V₃N₂ in R3̄c was studied in r2SCAN with the coupling to phonons, where its linear specific heat coefficient at the r2SCAN level equals 15.68 mJ/(mol K²).
Sn₃NaSe₄ in I4/mmm was studied in r2SCAN+rVV10, where its shear modulus G equals 25 GPa and its tensile modulus equals 65 GPa.
Within r2SCAN meta-GGA, Gd₂SiO₅ in C2/c is found to have a formation energy of -3.6 eV atom⁻¹.
Within r2SCAN, by a search for non-collinear orders, pyrochlore Ru₂Ca₂O₇ is found to have a net moment μ_net with unconstrained spin directions of 0.00 μB per formula unit.